Fe<sub>2</sub>Ni (No. 12), under biaxial strain of +1% in the (001) plane; DFT-PBEsol; longest distance from Fe to its first shell of neighbours: 2.557 Å; strain normal to the (001) plane: -1.161 %
Fe<sub>2</sub>Co<sub>2</sub>PtNi (No. 38); DFT-PBEsol; longest distance from Fe to its first shell of neighbours: 2.577 Å
beta-FeB (Pnma), +2.4% biaxial strain in the (100) plane; DFT-PBE; longest distance from Fe to its first shell of neighbours: 2.204 Å; strain normal to the (100) plane: -2.745 %
KFeTe<sub>2</sub> (No. 15), under biaxial strain of -1.5% in the (010) plane; DFT-PBE; longest distance from Fe to its first shell of neighbours: 2.548 Å; strain normal to the (010) plane: 1.109 %
Ba4FeNiO8 (Pc), +0.75% biaxial strain in the (001) plane; DFT-PBE; longest distance from Fe to its first shell of neighbours: 1.803 Å; strain normal to the (001) plane: -0.969 %
FeCoPtNi (No. 25), +0.8% strain applied along the [010] axis; DFT-PBEsol; longest distance from Fe to its first shell of neighbours: 2.604 Å; mean transverse strain: -0.311 %
Fe<sub>2</sub>BSb (No. 4), under biaxial strain of +0.75% in the (001) plane; DFT-PBE; longest distance from Fe to its first shell of neighbours: 2.190 Å; strain normal to the (001) plane: -0.792 %
LuFe2O4 (C2/m), +2% biaxial strain in the (001) plane; DFT-PBE; longest distance from Fe to its first shell of neighbours: 2.139 Å; strain normal to the (001) plane: -2.486 %
CoFe (Cmmm), at 2 GPa; DFT-PBEsol; longest distance from Fe to its first shell of neighbours: 2.419 Å; change in volume: -0.916 %
MoFeB (Fmmm), +2% biaxial strain in the (001) plane; DFT-PBE; longest distance from Fe to its first shell of neighbours: 2.967 Å; strain normal to the (001) plane: -1.405 %
Sr<sub>3</sub>Fe<sub>2</sub>O<sub>5</sub> (No. 71), under biaxial strain of -0.5% in the (001) plane; DFT-PBEsol; longest distance from Fe to its first shell of neighbours: 1.916 Å; strain normal to the (001) plane: 0.277 %
MnFeNiO<sub>4</sub> (No. 74), -0.8% strain applied along the [100] axis; DFT-PBEsol; longest distance from Fe to its first shell of neighbours: 1.897 Å; mean transverse strain: 0.282 %
MnFe3 (C2/m), +1.5% uniaxial strain along [100]; DFT (LDA); longest distance from Fe to its first shell of neighbours: 2.433 Å; mean transverse strain: -0.312 %
Cu<sub>2</sub>FeSnS<sub>4</sub> (No. 42), under biaxial strain of +3% in the (001) plane; DFT-PBE; longest distance from Fe to its first shell of neighbours: 2.309 Å; strain normal to the (001) plane: -3.780 %
FePtNi<sub>2</sub> (No. 51), +2.4% strain applied along the [100] axis; DFT-PBEsol; longest distance from Fe to its first shell of neighbours: 2.771 Å; mean transverse strain: -0.747 %
MnFe2Pd2Ni7 (Pmm2), -1.6% uniaxial strain along [010]; DFT-PBE; longest distance from Fe to its first shell of neighbours: 2.626 Å; mean transverse strain: 0.611 %
Fe<sub>5</sub>Co<sub>2</sub> (No. 69), under biaxial strain of +2.4% in the (001) plane; DFT-PBEsol; longest distance from Fe to its first shell of neighbours: 2.480 Å; strain normal to the (001) plane: -1.781 %
FeNiB<sub>2</sub> (No. 11), +0.75% strain applied along the [100] axis; DFT-PBEsol; longest distance from Fe to its first shell of neighbours: 2.149 Å; mean transverse strain: -0.256 %
MnFe2Ni3 (P2/m), +3% biaxial strain in the (001) plane; DFT-PBE; longest distance from Fe to its first shell of neighbours: 2.668 Å; strain normal to the (001) plane: -1.796 %
Fe<sub>5</sub>Ni<sub>2</sub> (No. 12), under biaxial strain of +1.2% in the (001) plane; DFT-PBE; longest distance from Fe to its first shell of neighbours: 2.980 Å; strain normal to the (001) plane: -0.799 %
MnFe2 (C2/m), -0.75% biaxial strain in the (001) plane; DFT-PBEsol; longest distance from Fe to its first shell of neighbours: 2.470 Å; strain normal to the (001) plane: 0.479 %
NiFe (Pmmn); DFT-PBEsol; longest distance from Fe to its first shell of neighbours: 2.576 Å
Fe4Co3Pt (Cmmm); DFT-PBEsol; longest distance from Fe to its first shell of neighbours: 2.895 Å
MnFe<sub>3</sub>B<sub>4</sub> (No. 6), under biaxial strain of -2% in the (001) plane; DFT-PBEsol; longest distance from Fe to its first shell of neighbours: 2.157 Å; strain normal to the (001) plane: 2.321 %
Fe2PtNi (P2/m), +1.5% biaxial strain in the (001) plane; DFT-PBE; longest distance from Fe to its first shell of neighbours: 2.703 Å; strain normal to the (001) plane: -0.914 %
CsKFe<sub>4</sub>As<sub>4</sub> (No. 65), -2.25% strain applied along the [100] axis; DFT-PBE; longest distance from Fe to its first shell of neighbours: 2.344 Å; mean transverse strain: 0.621 %
Fe<sub>3</sub>CoPt<sub>3</sub>Ni<sub>5</sub> (No. 25), under biaxial strain of +1% in the (001) plane; DFT-PBEsol; longest distance from Fe to its first shell of neighbours: 2.580 Å; strain normal to the (001) plane: -1.087 %
CsFeS<sub>2</sub> (No. 71); DFT-PBE; longest distance from Fe to its first shell of neighbours: 2.224 Å
RuFe (Cmmm); DFT-PBE; longest distance from Fe to its first shell of neighbours: 3.043 Å
FePtPdNi (No. 47); DFT-PBEsol; longest distance from Fe to its first shell of neighbours: 2.685 Å
FeNiB (No. 69), -1.5% strain applied along the [001] axis; DFT-PBEsol; longest distance from Fe to its first shell of neighbours: 2.664 Å; mean transverse strain: 0.513 %
FeSb2S4 (Pnma), at 6 GPa; DFT-PBEsol (remark: doubtful); longest distance from Fe to its first shell of neighbours: 2.302 Å; change in volume: -7.481 %